r²SCAN predicts that URu2Si2 in I4/mmm (no spin) has a total magnetic moment per atom of 0.00 μB/atom.
r2SCAN+U+rVV10 gives ScVO3 in P63mc a formation energy per atom of -3.12 eV per atom.
r²SCAN gives Ba2MgZnGe2 in P-4m2 an incompressibility of 35 GPa.
r²SCAN gives Ta2CoNi2 in I4/mmm, no. 139 a formation energy per atom of -0.26 eV per atom.